Y4BiSeS2 in P2/m by r²SCAN -> EF-referenced center of mass of the occupied Se 4p partial DOS -4.68 eV, S 3p orbital occupancy per atom 4.6, EF-referenced center of mass of the occupied S 3p partial DOS -5.55 eV
CsNiUSe3 in Cmcm by r2SCAN+rVV10 -> EF-referenced center of mass of the occupied U 5f partial DOS -0.78 eV, Se 4p orbital occupancy per atom 4.6, EF-referenced center of mass of the occupied Se 4p partial DOS -3.20 eV
In5Bi6 in Immm by r2SCAN+rVV10 -> EF-referenced center of mass of the occupied Bi 6p partial DOS -2.68 eV
antiperovskite La3SnC by r²SCAN -> EF-referenced center of mass of the occupied Sn 5p partial DOS -1.76 eV, C 2p orbital occupancy per atom 3.1, EF-referenced center of mass of the occupied C 2p partial DOS -1.87 eV
Na3NpV2Se6 in C2/m by r²SCAN -> EF-referenced center of mass of the occupied Se 4p partial DOS -2.75 eV
Cu3SbSe4 in Pmn2_1 by r²SCAN -> EF-referenced center of mass of the occupied Se 4p partial DOS -3.92 eV
NpTiS3 in Pnma by r²SCAN -> EF-referenced center of mass of the occupied S 3p partial DOS -3.91 eV
La6Bi2SbTe3 in C2/m by r2SCAN+rVV10 -> EF-referenced center of mass of the occupied Te 5s partial DOS -12.14 eV, Te 5p orbital occupancy per atom 4.4, EF-referenced center of mass of the occupied Te 5p partial DOS -3.92 eV
GdYW2Si2C in Cm by r²SCAN -> EF-referenced center of mass of the occupied W 5d partial DOS -2.89 eV, Si 3p orbital occupancy per atom 3.0, EF-referenced center of mass of the occupied Si 3p partial DOS -3.41 eV, C 2p orbital occupancy per atom 3.2, EF-referenced center of mass of the occupied C 2p partial DOS -3.62 eV
Fe3InSnS2 in R-3m by r²SCAN -> EF-referenced center of mass of the occupied Sn 5s partial DOS -7.67 eV, Sn 5p orbital occupancy per atom 2.6, EF-referenced center of mass of the occupied Sn 5p partial DOS -3.66 eV, S 3p orbital occupancy per atom 4.6, EF-referenced center of mass of the occupied S 3p partial DOS -4.54 eV
HfNbGeC in P-3m1 by r²SCAN -> EF-referenced center of mass of the occupied Ge 4p partial DOS -3.06 eV, C 2p orbital occupancy per atom 3.2, EF-referenced center of mass of the occupied C 2p partial DOS -4.13 eV
CaInSb in I4/mmm by r2SCAN+rVV10 -> EF-referenced center of mass of the occupied Sb 5p partial DOS -1.99 eV
Y6As3TeS2 in C2/m by r²SCAN -> EF-referenced center of mass of the occupied Te 5s partial DOS -12.87 eV, Te 5p orbital occupancy per atom 4.5, EF-referenced center of mass of the occupied Te 5p partial DOS -4.45 eV, S 3p orbital occupancy per atom 4.8, EF-referenced center of mass of the occupied S 3p partial DOS -5.16 eV
CrPuS3 in Pnma by r²SCAN -> EF-referenced center of mass of the occupied S 3p partial DOS -3.54 eV
La2CuSnS5 in Cmc2_1 by r²SCAN -> EF-referenced center of mass of the occupied Sn 5s partial DOS -6.36 eV, Sn 5p orbital occupancy per atom 1.7, S 3p orbital occupancy per atom 4.7, EF-referenced center of mass of the occupied S 3p partial DOS -3.42 eV
SrAg2TeSe4 in Imma by r2SCAN+rVV10 -> EF-referenced center of mass of the occupied Se 4p partial DOS -2.67 eV